DFT results

According to r²SCAN+rVV10, the reaction C5H13O3Si* + H2O → C5H14O3Si + OH* at a full inhibitor layer of trimethoxy(propyl)silane (bound by Si(nPr)(OMe)3 + H* → SiC5H13O2* + CH4O; 1.6 per nm²) on amorphous Ta2O5 with 4.7×10¹⁴ OH/cm² (lateral cell area: 1.27 nm²) (remark: one patch of a glass that a learned potential made; the slab has a lower form) has a Bader charge of the reacting Ta atom at the transition state of 3.06 e and a Bader charge of the reacting H atom at the transition state of 0.64 e.
According to r²SCAN+rVV10, the reaction O-H* + Ta(NtBu)(NEt2)3 → O-Ta(NtBu)(NEt2)2* + HNEt2 (first ligand exchange) on a-InGaZnO4 surface, OH coverage 6.9 nm⁻² (1.16 nm² slab cell) (remark: crowded by its periodic images; one patch of a glass that a learned potential made) has a Bader charge of the reacting Ta atom at the transition state of 2.57 e and a Bader charge of the reacting N atom at the transition state of -1.20 e.
At the r²SCAN+rVV10 level, the reaction O-TaCl4* + GeH4 → O-TaHCl3* + GeH3Cl (ligand swap with a co-reactant; following O-H* + TaCl5 → O-TaCl4* + HCl; the grafted Ta is bonded to one O and one OH of the surface) on α-cristobalite SiO2(101) terminated by 4.9 non-geminal single silanol groups per nm² (1.63 nm² slab cell) shows a Bader charge of the reacting Ta atom at the transition state of 2.66 e, a Bader charge of the reacting Cl atom at the transition state of -0.60 e, a Bader charge of the reacting Ge atom at the transition state of 1.49 e and a Bader charge of the reacting H atom at the transition state of -0.46 e.
At the r²SCAN+rVV10 level, the reaction HfI4 → HfI3* + I* on bare cubic TaN(100), distorted (lateral cell area: 1.54 nm²) (remark: its electronic state is in doubt; the ideal slab's distortion is peculiar to this cell) shows a Bader charge of the reacting Ta atom at the transition state of 1.65 e, a Bader charge of the reacting Hf atom at the transition state of 1.54 e and a Bader charge of the reacting I atom at the transition state of -0.57 e.